Crystal; Space group; Case; Method; Remark; Result
zinc-blende BeS; F-43m, cubic; +1% (110) biaxial strain; PET-OMat-S (machine-learned potential); -; "mean lattice thermal conductivity at 300 K 146.5 W/(m K); mean lattice thermal conductivity at 300 K with a single isotope of each element 156.8 W/(m K)"
MgHf3P4; Pm-3m; -; HISS; -; computed band gap 0.00 eV
Lu2Mn3NiGe4; C222, orthorhombic; -; PBEsol; -; net magnetic moment 0.50 μB/atom
AgAl2AsSe2; I-4m2, tetragonal; -; BEEF-vdW; -; formation energy -0.55 eV/atom
In4Ga2N5As; P3m1, trigonal; -; PET-OMat-S (machine-learned potential); -; volume 16.3 Å³/atom
Ca2HgZnTe4; R3m, rhombohedral; -; HSE06; -; computed band gap 1.30 eV
GaAlP2; P-4m2, tetragonal; external pressure of 3 GPa; GFN1-xTB (tight binding); -; volume 21.0 Å³/atom
LiRuF6; P312, trigonal; (0001)-plane biaxial strain: +2.4%, cell clamped out of plane; HSE06; -; computed band gap 3.56 eV
In2Ga2PAs3; P3m1; -; HSE06; -; formation energy -0.36 eV/atom
CuGeP2; I-42d, tetragonal; -; vdW-DF3-opt2; -; computed band gap 0.00 eV
NaBiTi2O6; P4mm, tetragonal; -; PBEsol; without LO-TO splitting; highest zone-center phonon frequency 788 cm-1
Zr3SiO; Cmcm, orthorhombic; -; MACE-MPA-0 (machine-learned potential); -; formation energy -1.54 eV/atom